Within HSE06 on r2SCAN geometries, an O atom (bonded to 1 In, 1 Ga and 1 Zn at 1.85 to 2.13 Å) in amorphous InGaZnO4 of low density (4.75 g/cm³) (defect-free, quenched sample 6) (remark: such values missed their lab check; a learned potential made the glass; the sign means little, as η is near 1) is found to have a C_Q(¹⁷O) of 5.32 MHz.